Calculations on a Rb<sub>5</sub>GeP<sub>3</sub>(1 0 0) slab in Pnma, orthorhombic (top layer Rb, then Rb and P) with r²SCAN+rVV10 yield an E<sub>surf</sub> of 0.3 J/m^2. With HSE06 hybrid DFT, we obtain for a vacancy on the zinc sublattice in cubic spinel zinc gallium oxide (remark: further charges may be stable) a transition level (4+/3+) above E<sub>v</sub> of 0.79 eV, a transition level (4+/3+) below E<sub>c</sub> of 3.61 eV, a triple donor level (3+/2+) above E<sub>v</sub> of 0.82 eV, a triple donor level (3+/2+) below E<sub>c</sub> of 3.58 eV, a transition level (2+/-) above E<sub>v</sub> of 1.40 eV and a transition level (2+/-) below E<sub>c</sub> of 3.00 eV. Calculations on N on Te's site in MgCd2Te3 in Cc (site 4a at 0.38 0.42 0.13) with HSE06 hybrid DFT (remark: further charges may be stable) yield a transition level (+/-) above E<sub>v</sub> of 0.13 eV and a transition level (+/-) below E<sub>c</sub> of 2.02 eV. With r2SCAN meta-GGA, we obtain for the (10-11) surface of SmAu3Al7 in R-3c (ending in AuAl over Sm) an E<sub>vac</sub> − E<sub>F</sub> of 3.9 eV. With r²SCAN with HSE06 band edges, we obtain for a native strontium interstitial in BaSr<sub>3</sub>O<sub>4</sub> in Cmmm, orthorhombic (remark: further charges may be stable) a PL FWHM (300 K, hole capture, initial charge +1) of 0.55 eV. With r2SCAN meta-GGA, we obtain for LaCo5P3 in Cmcm a Co–P nearest-neighbor distance of 2.15 Å and a La–P nearest-neighbor distance of 3.08 Å. Calculations on the (110) surface of CsN3O4 in Pca21 (ending in Cs over O and Cs) with r2SCAN meta-GGA yield an outward relaxation of surface Cs atoms relative to the slab center of -0.29 Å. With r²SCAN+rVV10, we obtain for Bi and Te on each other's sites in Bi8Te9 in R-3m (charge: 0) a formation energy of a pair of neighbouring anti-site defects of 0.13 eV. Calculations on O vacancy in pyrochlore Y2Ge2O7 in Fd-3m (site 48f at 0.42 0.12 0.12, in the growth that favours it most) with r²SCAN with HSE06 band edges (remark: further charges may be stable) yield an E<sub>form</sub> at the VBM (q = +2) of -4.47 eV, an E<sub>form</sub> at the VBM (q = +1) of -0.99 eV, an E<sub>form</sub> at the VBM (q = 0) of 2.37 eV, an E<sub>form</sub> at the VBM (q = -1) of 7.39 eV and an E<sub>form</sub> at the VBM (q = -2) of 12.54 eV. With HSE06 hybrid DFT, we obtain for a Ca<sub>2</sub>BN<sub>2</sub>H(2 1 0) slab in Pnma, orthorhombic (top layer N, then H, from the bulk band edges) a VBM depth below vacuum of 5.1 eV. Calculations on a Mg<sub>5</sub>Se<sub>4</sub>S(0 0 1) slab in Immm, orthorhombic (top layer half a layer of MgSe, then Se, from the bulk band edges) with r2SCAN meta-GGA yield an electron affinity χ of 2.8 eV. With r2SCAN meta-GGA, we obtain for a ScMn<sub>2</sub>(0 0 1) slab in Cmcm, orthorhombic (top layer half a layer of Mn, then Sc) an E<sub>vac</sub> − E<sub>F</sub> of 3.1 eV. With HSE06 hybrid DFT, we obtain for interstitial hydrogen in α-beryllium monoxide a metastable donor level (+/0) above E<sub>v</sub> of 6.24 eV, a metastable donor level (+/0) below E<sub>c</sub> of 3.33 eV, a metastable acceptor level (0/-) above E<sub>v</sub> of 4.77 eV and a metastable acceptor level (0/-) below E<sub>c</sub> of 4.81 eV. With r²SCAN with HSE06 band edges, we obtain for a substitutional nitrogen impurity at the oxygen site in scheelite-type yttrium orthotantalate (remark: further charges may be stable) a PL band width W(300 K) for electron capture by the 0 state of 0.71 eV. Calculations on an InSbSe<sub>3</sub>(1 0 3) slab in Pnma, orthorhombic (top layer Se, then Sb, Se, 2 Se, Se, InSe and Sb, from the bulk band edges) with r²SCAN+rVV10 yield a VBM depth below vacuum of 5.5 eV. With r2SCAN meta-GGA, we obtain for Cu<sub>3</sub>Nb<sub>2</sub>O<sub>8</sub> in P-1, triclinic a cell volume per atom of 12 A^3/atom.